Computed values

In segregated at the Σ5 (210)[001] symmetric tilt grain boundary in fcc Rh, substituting for Rh 2.8 Å from the boundary plane, one solute atom per 0.81 nm² by DFT (r2SCAN) (remark: this method missed its lab check) -> ΔE_seg (bulk Rh substitutional reference, negative = exothermic segregation) -0.16 eV